Calculated properties

## Mo$_3$Si (Pm$\bar{3}$n), chromium impurity atoms dissolved, chemical potentials bounded by the elemental phases or spontaneous vacancy formation, competing compounds not considered
r2SCAN meta-GGA results
remark: not checked against measurements
equilibrium interstitial diffusion activation energy Q in the Mo-rich limit, measured from its lowest-energy site: 6.50 eV
equilibrium interstitial diffusion activation energy Q in the Si-rich limit, measured from its lowest-energy site: 6.94 eV

## MoP (P$\bar{6}$m2), sodium impurity atoms dissolved, chemical potentials bounded by the elemental phases or spontaneous vacancy formation, competing compounds not considered
r2SCAN meta-GGA results
remark: not checked against measurements
equilibrium interstitial diffusion activation energy Q in the Mo-rich limit, measured from its lowest-energy site: 5.92 eV
equilibrium interstitial diffusion activation energy Q in the P-rich limit, measured from its lowest-energy site: 7.33 eV

## TiSi (Pnma), molybdenum impurity atoms dissolved, chemical potentials bounded by the elemental phases or spontaneous vacancy formation, competing compounds not considered
optB86b-vdW on r2SCAN geometries results
remark: not checked against measurements
equilibrium interstitial diffusion activation energy Q in the Ti-rich limit, measured from its lowest-energy site: 4.89 eV
equilibrium interstitial diffusion activation energy Q in the Si-rich limit, measured from its lowest-energy site: 6.44 eV

## ZrSi2 (Cmcm), dissolved Mn, rich limits set by the pure elements or spontaneous vacancies, ignoring other compounds
PBEsol on r2SCAN geometries results
remark: not checked against measurements
equilibrium interstitial diffusion activation energy Q in the Zr-rich limit, measured from its lowest-energy site: 4.03 eV
equilibrium interstitial diffusion activation energy Q in the Si-rich limit, measured from its lowest-energy site: 4.03 eV

## WC (P$\bar{6}$m2), rhodium impurity atoms dissolved, chemical potentials bounded by the elemental phases or spontaneous vacancy formation, competing compounds not considered
r2SCAN meta-GGA results
remark: not checked against measurements
equilibrium interstitial diffusion activation energy Q in the W-rich limit, measured from its lowest-energy site: 9.75 eV
equilibrium interstitial diffusion activation energy Q in the C-rich limit, measured from its lowest-energy site: 10.21 eV

## NiSi (Pnma), niobium impurity atoms dissolved, chemical potentials bounded by the elemental phases or spontaneous vacancy formation, competing compounds not considered
r2SCAN meta-GGA results
remark: not checked against measurements; this route is in doubt
equilibrium interstitial diffusion activation energy Q in the Ni-rich limit, measured from its lowest-energy site: 4.09 eV
equilibrium interstitial diffusion activation energy Q in the Si-rich limit, measured from its lowest-energy site: 4.00 eV

## Ni$_2$Si (Pnma), beryllium impurity atoms dissolved, chemical potentials bounded by the elemental phases or spontaneous vacancy formation, competing compounds not considered
RPBE on r2SCAN geometries results
remark: not checked against measurements
equilibrium interstitial diffusion activation energy Q in the Ni-rich limit, measured from its lowest-energy site: 3.70 eV
equilibrium interstitial diffusion activation energy Q in the Si-rich limit, measured from its lowest-energy site: 2.44 eV

## TaC (Fm$\bar{3}$m), magnesium impurity atoms dissolved, chemical potentials bounded by the elemental phases or spontaneous vacancy formation, competing compounds not considered
RPBE on r2SCAN geometries results
remark: not checked against measurements
equilibrium interstitial diffusion activation energy Q in the Ta-rich limit, measured from its lowest-energy site: 10.88 eV
equilibrium interstitial diffusion activation energy Q in the C-rich limit, measured from its lowest-energy site: 11.30 eV

## HfN (Fm-3m), dissolved Cd, rich limits set by the pure elements or spontaneous vacancies, ignoring other compounds
r2SCAN meta-GGA results
remark: not checked against measurements
equilibrium interstitial diffusion activation energy Q in the Hf-rich limit, measured from its lowest-energy site: 11.23 eV
equilibrium interstitial diffusion activation energy Q in the N-rich limit, measured from its lowest-energy site: 12.12 eV

## IrSi (Pnma), sodium impurity atoms dissolved, chemical potentials bounded by the elemental phases or spontaneous vacancy formation, competing compounds not considered
r2SCAN meta-GGA results
remark: not checked against measurements
equilibrium interstitial diffusion activation energy Q in the Ir-rich limit, measured from its lowest-energy site: 2.94 eV
equilibrium interstitial diffusion activation energy Q in the Si-rich limit, measured from its lowest-energy site: 4.22 eV

## NbC (Fm-3m), dissolved Re, rich limits set by the pure elements or spontaneous vacancies, ignoring other compounds
r2SCAN meta-GGA results
remark: not checked against measurements; this route is in doubt
equilibrium interstitial diffusion activation energy Q in the Nb-rich limit, measured from its lowest-energy site: 8.47 eV
equilibrium interstitial diffusion activation energy Q in the C-rich limit, measured from its lowest-energy site: 8.53 eV

## ZrN (Fm-3m), dissolved Re, rich limits set by the pure elements or spontaneous vacancies, ignoring other compounds
PBEsol on r2SCAN geometries results
remark: not checked against measurements
equilibrium interstitial diffusion activation energy Q in the Zr-rich limit, measured from its lowest-energy site: 7.08 eV
equilibrium interstitial diffusion activation energy Q in the N-rich limit, measured from its lowest-energy site: 10.06 eV